Computed values

amorphous SiO₂ with 4.1×10¹⁴ OH/cm², reaction O-H* + HfCp2Me2 → O-Hf(C5H5)2Me* + CH4 (HfCp2Me2 = bis(cyclopentadienyl)dimethylhafnium) at a full inhibitor layer of acetic acid (bound by AcOH + OH* → C2H3O2* + H2O; 3.4 per nm²), less one molecule per cell,, A = 1.45 nm² per cell by ωB97M-V//r2SCAN+rVV10 (remark: not checked against measurements; one patch of a glass that a learned potential made; the slab has a lower form) => apparent activation energy relative to the separated reactants -0.01 eV, Ea from the adsorbed state 0.87 eV, increase in TS energy caused by the inhibitor, relative to the uninhibited surface, each at its best site 0.65 eV, reaction energy before product desorption, relative to the separated reactants -2.12 eV, reaction energy to the fully separated products, referenced to the separated reactants -2.36 eV
clean Ru(0001), reaction Hf(OiPr)4 → Hf(OiPr)3* + OiPr* (Hf(OiPr)4 = tetraisopropoxohafnium) at a full inhibitor layer of butanethiol (bound by BuSH → C4H9S* + ½ H2; 5.7 per nm²), less one molecule per cell,, A = 1.57 nm² per cell by r2SCAN+rVV10 (remark: not checked against measurements; from a constrained structure, not a true saddle) => apparent activation energy relative to the separated reactants 3.19 eV, Ea from the adsorbed state 4.23 eV, increase in TS energy caused by the inhibitor, relative to the uninhibited surface, each at its best site 6.10 eV
amorphous Si3N4 with 4.3 NH2 and 4.3 NH per nm², reaction [C6H5S]* + HfCp(NMe2)3 → NMe2* + [C6H5S]Hf(C5H5)(NMe2)2 (HfCp(NMe2)3 = (cyclopentadienyl)tris(dimethylamido)hafnium) at a full inhibitor layer of benzenethiol (bound by PhSH + NH2* → C6H5S* + NH3; 3.4 per nm²), less one molecule per cell,, 1.16 nm² cell by r2SCAN+rVV10 (remark: not checked against measurements; from a constrained structure, not a true saddle; its edge-sharing tetrahedra may be unusually reactive; one patch of a glass that a learned potential made; the slab has a lower form) => apparent activation energy relative to the separated reactants 3.24 eV, Ea from the adsorbed state 4.11 eV
bare W(110), reaction MoO2Cl2 → MoCl* + O* + O* + Cl* (in which further bonds part too), 1.13 nm² cell by optB88-vdW//r2SCAN+rVV10 (remark: r2SCAN+rVV10 missed its lab check on barriers; a higher saddle may lie on the way; a lower path may exist; other bonds change too) => apparent activation energy relative to the separated reactants -4.29 eV, largest barrier from any local minimum along the path 0.25 eV
amorphous Al₂O₃ with 7.2×10¹⁴ OH/cm², reaction O-[C3H9Si]* + MoCl5 → O-MoCl4* + [C3H9Si]Cl at a full inhibitor layer of (dimethylamino)trimethylsilane (bound by SiMe3(NMe2) + H* → SiC3H9* + C2H7N; 2.7 per nm²), A = 1.11 nm² per cell by rev-vdW-DF2//r2SCAN+rVV10 (remark: not checked against measurements; one patch of a glass that a learned potential made; the slab has a lower form) => apparent activation energy relative to the separated reactants 0.84 eV, Ea from the adsorbed state 1.42 eV, reaction energy before product desorption, relative to the separated reactants -0.91 eV, reaction energy to the fully separated products, referenced to the separated reactants -0.54 eV